DFT results

formula & space group & theory & excess of the least direct gap over the band gap by DD-r2SCANH [eV] \\
\hline
Li$_{2}$ClF$_{3}$ & C2/m, No. 12 & DD-r2SCANH & 0.01 \\
Li$_{2}$ZnSe$_{2}$ & P3m1, No. 156 & DD-r2SCANH with spin-orbit coupling & 0.00 \\
Rb2LiYBr6 elpasolite & Fm-3m & DD-r2SCANH with spin-orbit coupling & 0.00 \\
LaAcF$_{6}$ & P$\bar{6}$m2, No. 187 & DD-r2SCANH with spin-orbit coupling & 0.00 \\
RbBiS$_{2}$ & C2/c, No. 15 & DD-r2SCANH with spin-orbit coupling & 0.00 \\
K$_{3}$Au$_{3}$Bi$_{2}$ & R$\bar{3}$m, No. 166 & DD-r2SCANH with spin-orbit coupling & 0.00 \\
Cs$_{2}$NiSb$_{2}$ & Cmcm, No. 63 & DD-r2SCANH with spin-orbit coupling & 0.01 \\
tetragonal silicon disulfide & I$\bar{4}$2d, No. 122 & DD-r2SCANH & 0.14 \\
cubic ZrO2 & Fm-3m & DD-r2SCANH with spin-orbit coupling & 0.38 \\
YAgS$_{2}$ & P$\bar{4}$2$_{1}$m, No. 113 & DD-r2SCANH with spin-orbit coupling & 0.00 \\
SrMgSbH & P3m1, No. 156 & DD-r2SCANH with spin-orbit coupling & 0.80 \\
CaMgMo$_{2}$O$_{8}$ & P$\bar{3}$m1, No. 164 & DD-r2SCANH with spin-orbit coupling & 0.13 \\
LiBTe$_{2}$ & I$\bar{4}$2d, No. 122 & DD-r2SCANH with spin-orbit coupling & 0.00 \\
NaLaS$_{2}$ (sodium lanthanum sulfide) & I4$_{1}$/amd, No. 141 & DD-r2SCANH with spin-orbit coupling & 0.00 \\
r-boron nitride & R3m, No. 160 & DD-r2SCANH & 0.67 \\
BaB$_{2}$P$_{4}$ & C2, No. 5 & DD-r2SCANH with spin-orbit coupling & 0.43 \\
Cu2As3P & P-1 & DD-r2SCANH with spin-orbit coupling & 0.13 \\
Cs$_{2}$MoS$_{4}$ (cesium tetrathiomolybdate) & Pnma, No. 62 & DD-r2SCANH with spin-orbit coupling & 0.00 \\
Li$_{5}$Sc$_{2}$TaO$_{8}$ & C2, No. 5 & DD-r2SCANH with spin-orbit coupling & 0.24 \\
TlPaO3 & Pm-3m & DD-r2SCANH with spin-orbit coupling & 0.17 \\
hexagonal YGaO$_{3}$ & P6$_{3}$cm, No. 185 & DD-r2SCANH with spin-orbit coupling & 0.03 \\
LuYAg$_{2}$S$_{4}$ & Imm2, No. 44 & DD-r2SCANH with spin-orbit coupling & 1.41 \\
NaLiZnSe2 & I-4m2, No. 119 & DD-r2SCANH with spin-orbit coupling & 0.08 \\
Hg$_{3}$Te$_{2}$F$_{2}$ & I2$_{1}$3, No. 199 & DD-r2SCANH with spin-orbit coupling & 0.06 \\
Rb2Li2HfSe4 & C222 & DD-r2SCANH with spin-orbit coupling & 0.08 \\
Ruddlesden-Popper strontium orthotitanate & - & DD-r2SCANH with spin-orbit coupling & 0.15 \\
Sc$_{2}$WO$_{6}$ & Pbcn, No. 60 & DD-r2SCANH with spin-orbit coupling & 0.00 \\
Li$_{2}$TaSbO$_{6}$ & R3, No. 146 & DD-r2SCANH with spin-orbit coupling & 0.41 \\
Ca$_{3}$SnO & P6$_{3}$/mmc, No. 194 & DD-r2SCANH with spin-orbit coupling & 0.05 \\
Cs$_{4}$HgP$_{2}$ & R$\bar{3}$m, No. 166 & DD-r2SCANH with spin-orbit coupling & 0.30 \\
Ba$_{2}$SrNbO$_{5}$(OH) & Cm, No. 8 & DD-r2SCANH with spin-orbit coupling & 0.10 \\
BaCd$_{2}$P$_{2}$ & P$\bar{3}$m1, No. 164 & DD-r2SCANH with spin-orbit coupling & 0.06 \\